Compound  Space group  Case  Method  Remark  Result
AgF3Li2  P-3m1  under an applied pressure of 6 GPa  EV93  -  median optical excitation energy 9.845 eV
KO6RbU2  Fm-3m  -  sX-LDA  doubtful: the result may have an error that comes from the set-up or the analysis  median optical excitation energy 10.55 eV
Sr5Ge3O8  I4mm  -  GGA-PBEsol  -  median optical excitation energy 5.203 eV
C5N4  R3c  +2% biaxial strain in the (11-20) plane  rev-vdW-DF2  -  median optical excitation energy 7.930 eV; energy relative to the unstrained structure 0.439 meV atom⁻¹; average in-plane stress (σxx + σyy)/2 (tensile > 0) 0.472 GPa
fluoroperovskite CaF3Tl  -  -  MS1  -  median optical excitation energy 8.038 eV
MgMoN2  P63mc  -  GGA-PBEsol  -  median optical excitation energy 3.879 eV
O3ScY  Pnma  ε_[100] = +1%, uniaxial  r²SCAN  -  median optical excitation energy 8.829 eV; energy relative to the unstrained structure 0.959 meV atom⁻¹; stress along the uniaxial loading direction (positive for tension) 2.655 GPa
Ba2MgSeO6  Fm-3m  -  revTPSS  -  median optical excitation energy 9.122 eV
CuGaMg2Se4  I-4  -  r²SCAN  -  median optical excitation energy 5.967 eV
Hf2S5SeSn  P3m1  -  r²SCAN+rVV10  -  median optical excitation energy 5.199 eV
C3InN6Y  Cm  -  r²SCAN  -  median optical excitation energy 6.962 eV
Ag2S3SeSnSr  P21  -  optPBE-vdW  -  median optical excitation energy 4.628 eV
CdNb2O6  C2/m  under biaxial strain of -3.6% in the (001) plane  GGA-PBEsol  -  median optical excitation energy 7.408 eV; energy relative to the unstrained structure 24.10 meV atom⁻¹; average in-plane stress (σxx + σyy)/2 (tensile > 0) -7.865 GPa
I2Yb  Pnnm  -  GGA-PBEsol  -  median optical excitation energy 6.499 eV
Ba5Bi2OSe  P4/mmm  -  MS-B86bl  -  median optical excitation energy 3.311 eV
CaO5Ti2  P-1  with the lattice vectors of CaGe2O5  r²SCAN  -  median optical excitation energy 7.306 eV
S3Sc2  R-3m  -  r²SCAN+D3(BJ)  -  median optical excitation energy 4.885 eV
Cs5AuO2S  P4/mmm  -  r²SCAN  -  median optical excitation energy 6.686 eV
HfO8Ti3  P422  with the lattice vectors of HfZr3O8  r²SCAN  -  median optical excitation energy 5.596 eV
Ruddlesden-Popper Ba2O4Zr  -  ε_[001] = +3%, uniaxial  r²SCAN  -  median optical excitation energy 8.698 eV; energy relative to the unstrained structure 6.674 meV atom⁻¹; stress along the uniaxial loading direction (positive for tension) 4.266 GPa
AlB2P3  P63mc  -  MS-B86bl  -  median optical excitation energy 5.569 eV
BrPPbSr  R3m  -  r²SCAN+rVV10  -  median optical excitation energy 4.497 eV
AgInTe2  Pca21  -  GW (G₀W₀@HSE06)  doubtful: the run may have ended in a false, metastable or unconverged electronic or spin state  median optical excitation energy 3.762 eV
O6TeW  R-3  -  r²SCAN  -  median optical excitation energy 5.649 eV